Computed values

crystalline Cr on amorphous ZrO2, interfacial oxygen 7 nm⁻² | r²SCAN with HSE06 band edges (remark: a learned potential made the glass; doubtful) | barrier height Φ_Bp: 3.367 eV
AlInAs2(001) [zincblende (100)] on cubic CuI(100), fit 2 | r²SCAN+rVV10 | work of separation: 1.04 J/m² | shortest cross-interface distance d_min: 2.33 Å | interface dipole: -0.21 eV
NiSb2(010) on Sr2ZnN2(001) | r²SCAN+rVV10 (remark: this method failed a lab check: work of separation) | work of separation: 1.09 J/m²
InMn on amorphous Al2O3 | r²SCAN with HSE06 band edges (remark: a learned potential made the glass; doubtful) | barrier height Φ_Bp: 4.266 eV